- a-SiO2 (4.1 OH/nm²), reaction O-H* + Ru(EtCp)2 → O-Ru(EtCp)* + EtCpH (Ru(EtCp)2 = bis(ethylcyclopentadienyl)ruthenium) at a full inhibitor layer of butyl(dimethylamino)dimethylsilane (bound by SiMe2(nBu)(NMe2) + H* → SiC6H15* + C2H7N; 2.1 per nm²), in-plane cell area 1.45 nm²: r2SCAN+rVV10 (remark: an unconfirmed saddle; one patch of a glass that a learned potential made; the slab has a lower form) transition-state H–C distance (reacting atoms) 1.36 angstrom, transition-state Ru–O distance (reacting atoms) 2.24 angstrom, transition-state O–H distance (reacting atoms) 1.23 angstrom, rTS(Ru–C), shortest of 5 reacting contacts 2.14 angstrom, transition-state Ru···C separation, maximum of 5 reacting pairs 2.97 angstrom